Simulation summary

H transfer to the surface (SiH2Cl2* → SiHCl2* + H*) on the Si-terminated NiSi2(111) slab with a preadsorbed Ni layer of 15.6 atoms nm⁻², cell cross-section 1.15 nm^2 by optB88-vdW//rev-vdW-DF2 (remark: the same calculation in rev-vdW-DF2 missed its lab check on clean surfaces' barriers; the top lies below the separated reactants or products) -> reverse reaction barrier with respect to separately adsorbed products -0.16 eV, transition-state energy relative to the gas-phase reactant -1.58 eV
the reaction Si3H8* → SiH3SiHSiH3* + H* on Si-terminated tetragonal MoSi2(112) precovered with 1.8 C6H6 per nm², 1.65 nm² cell by RPBE//rev-vdW-DF2 (remark: an adsorbed state may be short-lived) -> reverse reaction barrier with respect to separately adsorbed products 1.51 eV
fluorine-assisted abstraction SiH4* + F* → SiH3* + HF* on Rh(111) precovered with 11.9 F per nm², cell cross-section 1.01 nm^2 by RPBE//rev-vdW-DF2 (remark: an adsorbed state may be short-lived; a lower path, on which other bonds change too, may exist) -> reverse reaction barrier with respect to separately adsorbed products 2.93 eV
the reaction N2H4* → 2 NH2* on Mo(110) precovered with 2.3 acac per nm², 1.75 nm² cell, acac: acetylacetonate by rev-vdW-DF2 (remark: this method missed its lab check on clean surfaces' barriers; the layer rearranges into a lower form than its reference; the layer has a lower arrangement that the search missed) -> reverse reaction barrier with respect to separately adsorbed products 2.71 eV
the reaction AlH(CH3)2* → AlH(CH3)* + CH3* on Al/Ir-terminated IrAl(110) precovered with 7.8 CH3 per nm², 1.02 nm² cell by r2SCAN+rVV10//rev-vdW-DF2 (remark: the same calculation in rev-vdW-DF2 missed its lab check on clean surfaces' barriers; the surface itself rearranges; the layer rearranges into a higher form than its reference, and a lower one may exist; the saddle has no imaginary mode on a rigid slab) -> reverse reaction barrier with respect to separately adsorbed products 1.83 eV
the reaction SiH4* → SiH3* + H* on Co/Si-terminated CoSi(100) precovered with 3.2 Me-amd per nm², 1.56 nm² cell, Me-amd: N,N'-dimethylacetamidinate by RPBE//rev-vdW-DF2 (remark: the layer rearranges into a lower form than its reference; the layer has a lower arrangement that the search missed) -> reverse reaction barrier with respect to separately adsorbed products 0.69 eV
decomposition of Al(CH3)2Cl* to Al(CH3)2* + Cl* on the Al/Ni termination of NiAl(110) in the presence of preadsorbed aluminum (12.8 atoms/nm²), cell cross-section 0.94 nm^2 by RPBE//rev-vdW-DF2 (remark: an adsorbed state may be short-lived; the surface itself rearranges; further bonds break past the saddle) -> reverse reaction barrier with respect to separately adsorbed products 0.21 eV
Si2H6(ads) → 2 SiH3(ads) on TaSi2(10-12) (Si-terminated) with a preadsorbed Cl coverage of 9.2 nm⁻², cell cross-section 1.53 nm^2 by r2SCAN+rVV10//rev-vdW-DF2 (remark: the same calculation in rev-vdW-DF2 missed its lab check on clean surfaces' barriers; the surface itself rearranges; the layer rearranges into a higher form than its reference, and a lower one may exist; the layer has a lower arrangement that the search missed; counts from the reactant's rearranged layer; the top may be too high, as its layer is in a higher form than the reactant's; may include a further rebuilding of the surface; the layer is metastable; only an estimate, as no saddle converged) -> reverse reaction barrier with respect to separately adsorbed products 1.51 eV